Li5TiCl8 [Cmmm] by r2SCAN+U => E_form -2.01 eV atom⁻¹
orthorhombic Ba1 O4 Sr2 Zn1 [Cmcm, #63] by r2SCAN => E_form -2.60 eV atom⁻¹